[r2SCAN] CeIrAlH2 [P6_3/mmc]: mean Bader basin volume V_Bader of Ce = 19.5 Å^3, mean Bader basin volume V_Bader of Ir = 29.6 Å^3, mean Bader basin volume V_Bader of Al = 9.3 Å^3, mean Bader basin volume V_Bader of H = 5.7 Å^3
[r2SCAN] Ni4CuN [C2/c]: mean Bader basin volume V_Bader of Ni = 10.4 Å^3, mean Bader basin volume V_Bader of Cu = 11.5 Å^3, mean Bader basin volume V_Bader of N = 7.3 Å^3
[r2SCAN] scandium oxyfluoride [Pbca]: mean Bader basin volume V_Bader of Sc = 8.3 Å^3, mean Bader basin volume V_Bader of O = 13.0 Å^3, mean Bader basin volume V_Bader of F = 12.2 Å^3
[r2SCAN+rVV10] Ba3Al2P4 [Pnma]: mean Bader basin volume V_Bader of Ba = 27.7 Å^3, mean Bader basin volume V_Bader of Al = 6.5 Å^3, mean Bader basin volume V_Bader of P = 36.7 Å^3
[r2SCAN] PuAgCd [P-6m2]: mean Bader basin volume V_Bader of Pu = 22.6 Å^3, mean Bader basin volume V_Bader of Ag = 22.3 Å^3, mean Bader basin volume V_Bader of Cd = 22.2 Å^3
[r2SCAN] LaAu2Al2 [I4/mmm]: mean Bader basin volume V_Bader of La = 22.4 Å^3, mean Bader basin volume V_Bader of Au = 32.5 Å^3, mean Bader basin volume V_Bader of Al = 8.9 Å^3
[r2SCAN+rVV10] C8H21O4PS [P-1]: mean Bader basin volume V_Bader of C = 10.3 Å^3, mean Bader basin volume V_Bader of H = 5.9 Å^3, mean Bader basin volume V_Bader of P = 6.3 Å^3, mean Bader basin volume V_Bader of O = 17.4 Å^3, mean Bader basin volume V_Bader of S = 3.8 Å^3
[r2SCAN] Hf4MnRu5 [P4/mmm]: mean Bader basin volume V_Bader of Hf = 12.7 Å^3, mean Bader basin volume V_Bader of Mn = 11.4 Å^3, mean Bader basin volume V_Bader of Ru = 20.2 Å^3
[r2SCAN+rVV10] BaLa2P [R3m]: mean Bader basin volume V_Bader of Ba = 51.7 Å^3, mean Bader basin volume V_Bader of La = 37.2 Å^3, mean Bader basin volume V_Bader of P = 33.1 Å^3
[r2SCAN+rVV10] CsNaSe3 [Cmc2_1]: mean Bader basin volume V_Bader of Cs = 36.2 Å^3, mean Bader basin volume V_Bader of Na = 10.7 Å^3, mean Bader basin volume V_Bader of Se = 36.2 Å^3
[r2SCAN+rVV10] C10H12BrNO4 [P-1]: mean Bader basin volume V_Bader of C = 9.3 Å^3, mean Bader basin volume V_Bader of H = 6.1 Å^3, mean Bader basin volume V_Bader of O = 14.7 Å^3, mean Bader basin volume V_Bader of N = 6.8 Å^3, mean Bader basin volume V_Bader of Br = 36.1 Å^3
[r2SCAN] Mo3CrRh4 [I4/mmm]: mean Bader basin volume V_Bader of Mo = 13.5 Å^3, mean Bader basin volume V_Bader of Cr = 10.2 Å^3, mean Bader basin volume V_Bader of Rh = 15.7 Å^3